Calculated properties

At the PBEsol+DMFT level, tetragonal Ti3IrCo2 (P4/mmm, #123) shows a theoretical band gap of 0.00 eV.
At the r2SCAN+D3(BJ) level, trigonal TiReSSe3 (P3m1, #156) shows an energy of formation of -0.76 eV per atom.